First-principles data

reactant complex of the gas-phase abstraction Ni(dmap)2 + H → Ni(CH3N(CH3)CH2C(CH3)O)(dmap) + H2, doublet; dmap: 1-dimethylamino-2-propoxide; r2SCAN-D4//ωB97X-D3(BJ) (remark: not checked against measurements); 298 K enthalpy referenced to the isolated reactants -118.1 kJ/mol
reactant complex of the gas-phase oxidative addition Ru(tmm)(CO)2 + N2H4 → Ru(NH2)2(tmm)(CO)2, singlet; tmm: trimethylenemethane; r2SCAN-D4//ωB97X-D3(BJ) (remark: not checked against measurements); 298 K enthalpy referenced to the isolated reactants -130.9 kJ/mol
reactant complex (RC) of the protolysis BCl3(g) + (CH3)2NNH2(g) → BCl2NHN(CH3)2(g) + HCl(g), spin-zero state; r2SCAN-D4//ωB97X-D3(BJ) (remark: not checked against measurements); 298 K enthalpy referenced to the isolated reactants -111.8 kJ/mol
precursor complex in the gas-phase ligand metathesis of TaI5 with AlH(CH3)2 giving TaHI4 and Al(CH3)2I, spin-zero state; PBE0-D3(BJ)//ωB97X-D3(BJ) (remark: not checked against measurements); 298 K enthalpy referenced to the isolated reactants -36.5 kJ/mol
an intermediate of the gas-phase ligand exchange Rh(CH2CHCH2)(CO)2 + BH3 → RhH(CO)2 + BH2CH2CHCH2, singlet, with both the old and the new bonds; ωB97M-V//ωB97X-D3(BJ) (remark: not checked against measurements); 298 K enthalpy referenced to the isolated reactants -78.7 kJ/mol
the product complex of the gas-phase ligand exchange HfF4 + Si2H6 → HfHF3 + SiH3SiH2F, singlet; PBE0-D3(BJ)//ωB97X-D3(BJ) (remark: not checked against measurements); 298 K enthalpy referenced to the isolated reactants 60.9 kJ/mol
an intermediate of the gas-phase oxidative addition IrCp(CO) + SiH2Cl2 → IrH(SiHCl2)Cp(CO), triplet, with both the old and the new bonds, off the path; PW6B95-D3(BJ)//ωB97X-D3(BJ) (remark: not checked against measurements; strong spin-orbit coupling is left out); 298 K enthalpy referenced to the isolated reactants -21.4 kJ/mol
product complex for the gas-phase abstraction reaction WCl5 + SiH3 → WCl4 + SiH3Cl, total spin 1; PW6B95-D3(BJ)//ωB97X-D3(BJ) (remark: not checked against measurements; strong spin-orbit coupling is left out); 298 K enthalpy referenced to the isolated reactants -219.8 kJ/mol
reactant complex (RC) of the protolysis TiBr4(g) + CH3OH(g) → Ti(CH3O)Br3(g) + HBr(g), spin-zero state; r2SCAN-D4//ωB97X-D3(BJ) (remark: not checked against measurements); 298 K enthalpy referenced to the isolated reactants -43.0 kJ/mol
reactant complex of the gas-phase reaction RuCp2 + C6H5OH → Ru(OC6H5)Cp + CpH, singlet; second reactant: a molecular model of a phenolic hydroxyl; surface modeled: an oxidised carbon mask, or a resist; r2SCAN-D4//ωB97X-D3(BJ) (remark: not checked against measurements); 298 K enthalpy referenced to the isolated reactants -32.7 kJ/mol
pre-reactive complex in the gas-phase reaction of MoOCl4 with SiH3OH to give MoO(OSiH3)Cl3 and HCl, singlet; second reactant: a molecular model of a lone silanol, in its smallest model; surface modeled: silica; PW6B95-D3(BJ)//ωB97X-D3(BJ) (remark: not checked against measurements); 298 K enthalpy referenced to the isolated reactants -55.4 kJ/mol
reactant complex of the gas-phase reaction Hf(N(CH3)2)3Cp + SiH3NHSiH3 → Hf(N(SiH3)2)(N(CH3)2)2Cp + HN(CH3)2, singlet; second reactant: a molecular model of an imide bridge; surface modeled: silicon nitride; PBE0-D3(BJ)//ωB97X-D3(BJ) (remark: not checked against measurements); 298 K enthalpy referenced to the isolated reactants -35.1 kJ/mol
product complex (PC) for the ligand exchange InF3(g) + Zn(C2H5)2(g) → In(C2H5)F2(g) + Zn(C2H5)F(g), spin-zero state; ωB97M-V//ωB97X-D3(BJ) (remark: not checked against measurements); 298 K enthalpy referenced to the isolated reactants -250.6 kJ/mol
reactant complex of the gas-phase protolysis MoH2Cp2 + HCOOH → MoH(HCOO)Cp2 + H2, spin-zero state; PW6B95-D3(BJ)//ωB97X-D3(BJ) (remark: not checked against measurements); 298 K enthalpy referenced to the isolated reactants -37.5 kJ/mol
product complex of the gas-phase oxygen transfer RhCl(PF3) + N2O → RhOCl(PF3) + N2, total spin 1; PW6B95-D3(BJ)//ωB97X-D3(BJ) (remark: not checked against measurements); 298 K enthalpy referenced to the isolated reactants -177.1 kJ/mol
intermediate of the gas-phase oxidative addition Rh(MeCp) + Si2H6 → Rh(MeCp)(SiH3)2, total spin 1, having the pre-existing bonds as well as the new ones; PW6B95-D3(BJ)//ωB97X-D3(BJ) (remark: not checked against measurements); 298 K enthalpy referenced to the isolated reactants -142.1 kJ/mol
intermediate in the gas-phase formation of NbClI4 and AlCl2I from NbI5 and AlCl3 via ligand exchange, total spin 0, having both the existing and the new bonds; PBE0-D3(BJ)//ωB97X-D3(BJ) (remark: not checked against measurements); 298 K enthalpy referenced to the isolated reactants -94.0 kJ/mol
post-abstraction complex for RuCl4 + H → RuCl3 + HCl (gas phase), spin doublet; r2SCAN-D4//ωB97X-D3(BJ) (remark: not checked against measurements; a ground state's spin is unsure; spin-contaminated); 298 K enthalpy referenced to the isolated reactants -163.4 kJ/mol
intermediate of the gas-phase oxidative addition Ru(cymene) + H2 → RuH2(cymene), triplet, with both the old and the new bonds; cymene: p-cymene; r2SCAN-D4//ωB97X-D3(BJ) (ωB97X-V for some structures) (remark: not checked against measurements); 298 K enthalpy referenced to the isolated reactants -103.3 kJ/mol
reactant complex of the gas-phase reaction Si(CH3)2(N(CH3)2)2 + SiH3NHSiH3 → Si(CH3)2(N(CH3)2)(N(SiH3)2) + HN(CH3)2, singlet; second reactant: a molecular model of an imide bridge; surface modeled: silicon nitride; PBE0-D3(BJ)//ωB97X-D3(BJ) (remark: not checked against measurements); 298 K enthalpy referenced to the isolated reactants -31.9 kJ/mol
product complex (PC) for the ligand exchange ZrF4(g) + Si2H6(g) → ZrHF3(g) + SiH3SiH2F(g), spin-zero state; r2SCAN-D4//ωB97X-D3(BJ) (remark: not checked against measurements); 298 K enthalpy referenced to the isolated reactants 67.4 kJ/mol
intermediate in the gas-phase formation of TiHI3 and BH2I from TiI4 and BH3 via ligand exchange, total spin 0, having both the existing and the new bonds; r2SCAN-D4//ωB97X-D3(BJ) (remark: not checked against measurements); 298 K enthalpy referenced to the isolated reactants -73.2 kJ/mol
product complex of the gas-phase reaction RuCp2 + Si(CH3)(OSiH3)3 → Ru(CH3)Cp + Si(OSiH3)3(cyclo[CHCHCHCHCH]), singlet; second reactant: a molecular model of a methyl; surface modeled: a low-k organosilicate; PW6B95-D3(BJ)//ωB97X-D3(BJ) (remark: not checked against measurements); 298 K enthalpy referenced to the isolated reactants 207.5 kJ/mol
intermediate in the gas-phase formation of TiHI3 and AlH2I from TiI4 and AlH3 via ligand exchange, total spin 0, having both the existing and the new bonds; PBE0-D3(BJ)//ωB97X-D3(BJ) (remark: not checked against measurements); 298 K enthalpy referenced to the isolated reactants -110.7 kJ/mol
reactant complex of the gas-phase ligand exchange Si(CH3)3(N(CH3)2) + Zn(C2H5)2 → Si(CH2CH3)(CH3)3 + Zn(N(CH3)2)(C2H5), spin-zero state; PBE0-D3(BJ)//ωB97X-D3(BJ) (remark: not checked against measurements); 298 K enthalpy referenced to the isolated reactants -35.8 kJ/mol
product complex of the gas-phase protolysis Ru(dmpd)2 + HCl → Ru(dmpd)Cl + Hdmpd, singlet; Hdmpd: 2,4-dimethyl-1,3-pentadiene, dmpd: 2,4-dimethylpentadienyl; ωB97M-V//ωB97X-D3(BJ) (remark: not checked against measurements); 298 K enthalpy referenced to the isolated reactants -59.8 kJ/mol
product complex of the gas-phase protolysis Rh(acac)(cod) + HCl → Rh(cod)Cl + Hacac, singlet; Hacac: acetylacetone (enol), acac: acetylacetonate, cod: 1,5-cyclooctadiene; PW6B95-D3(BJ)//ωB97X-D3(BJ) (remark: not checked against measurements); 298 K enthalpy referenced to the isolated reactants -44.8 kJ/mol
reactant complex of the gas-phase oxidative addition Ru(PhEt) + CH3CH2I → Ru(C2H5)(PhEt)I, triplet; PhEt: ethylbenzene; r2SCAN-D4//ωB97X-D3(BJ) (ωB97X-V for some structures) (remark: not checked against measurements); 298 K enthalpy referenced to the isolated reactants -109.1 kJ/mol
pre-reaction adduct of Mo(CO)5 and Si(OH)(OSiH3)3 on the gas-phase pathway to MoH(OSi(OSiH3)3)(CO)5, singlet; second reactant: a molecular model of a lone silanol; surface modeled: silica; ωB97M-V//ωB97X-D3(BJ) (remark: not checked against measurements); 298 K enthalpy referenced to the isolated reactants -90.2 kJ/mol
reactant complex of the gas-phase ligand exchange Ni(CH2CHCH2)Cp + Zn(C2H5)2 → Ni(C2H5)Cp + Zn(CH2CHCH2)(C2H5), spin-zero state; PW6B95-D3(BJ)//ωB97X-D3(BJ) (remark: not checked against measurements); 298 K enthalpy referenced to the isolated reactants -26.0 kJ/mol
the reactant complex of the gas-phase reaction Hf(N(CH3)2)4 + SiH3NHSiH3 → Hf(N(SiH3)2)(N(CH3)2)3 + HN(CH3)2, singlet; second reactant: a molecular model of an imide bridge; surface modeled: silicon nitride; PW6B95-D3(BJ)//ωB97X-D3(BJ) (remark: not checked against measurements); 298 K enthalpy referenced to the isolated reactants -46.7 kJ/mol
reactant complex of the gas-phase oxidative addition Ir(EtCp) + HCl → IrH(EtCp)Cl, total spin 1; PW6B95-D3(BJ)//ωB97X-D3(BJ) (remark: not checked against measurements; strong spin-orbit coupling is left out); 298 K enthalpy referenced to the isolated reactants -81.4 kJ/mol